Task: estimate the transition-state theory on RPBE//r²SCAN+rVV10 result for the etch step (*Si)(*SiH)2SiH + CF3(g) → (*Si)(*SiH)2Si• + CHF3(g) (CF3• taking H) on H-terminated Si(110) (one H per surface Si atom) (cell area 1.25 nm²) (remark: r2SCAN+rVV10 missed its lab check on barriers; semilocal DFT tends to lower or remove radicals' barriers).
Answer: common logarithm of the rate in s⁻¹ per empty site for crossing the barrier from the gas at 1 Torr and 25 °C 0.5, common logarithm of the rate in s⁻¹ per empty site for crossing the barrier from the gas at 1 Torr and 250 °C 1.4 and common logarithm of the rate in s⁻¹ per empty site for crossing the barrier from the gas at 1 Torr and 600 °C 2.0

Task: estimate the transition-state theory on r²SCAN+rVV10 result for the etch step (*O)Si(OH)3 + H2O(g) → *OH + Si(OH)4(g) (H2O breaking the last Si-O back bond; once the site has reacted with 2 H2O) on amorphous SiO2 with 4.1 OH per nm² (at the Si that starts bonded to O at 1.62, O at 1.63, O at 1.63 and O at 1.63 Å, whose 1.63 Å bond breaks, 1.45 nm² cell) (remark: this method missed its lab check on barriers; a higher saddle may lie on the way; one patch of a glass that a learned potential made; one site of one small amorphous model; the surface is metastable, as it has a lower form).
Answer: common logarithm of the rate in s⁻¹ per empty site for crossing the barrier from the gas at 1 Torr and 250 °C -7.2, common logarithm of the rate in s⁻¹ per empty site for crossing the barrier from the gas at 1 Torr and 600 °C -3.7, log10(k/s⁻¹) for barrier crossing from the adsorbed state at 25 °C -13.9, log10(k/s⁻¹) for barrier crossing from the adsorbed state at 250 °C -2.9 and log10(k/s⁻¹) for barrier crossing from the adsorbed state at 600 °C 2.9